Computed values

Q: What does ωB97M-V//ωB97X-D3(BJ) give for the gas-phase dissociation Cr(C6H6)(CO)3⁺ → Cr(CO)3⁺ + C6H6 (remark: not checked against measurements; far from the other functionals; the double hybrid and the other functionals disagree)?
A: The energy change on dissociation at 0 K is 1.68 eV.